Computed values

NaAgO (F-43m), (110) surface, 6.0 Å film; r²SCAN (remark: doubtful: it includes the strain energy of another functional's geometry); surface energy: 0.46 J/m2
tetragonal HgPdCs$_{2}$ICl$_{5}$ (I4mm, no. 107); PBE; formation energy: -1.17 eV/atom
trigonal Cd$_{2}$MgSeTe$_{2}$ (11$\bar{2}$0) surface (P3m1, no. 156), 6.7 Å thin film; LDA; electron affinity: 4.03 eV
monoclinic ordered WSe$_{0.5}$S$_{1.5}$ (Cm, no. 8); PBE+D3(BJ); highest zone-centre vibration of the computed cell: 423.5 cm⁻¹; energy of mixing from WS2 and WSe2 in the R3m structure: 1.421 meV/atom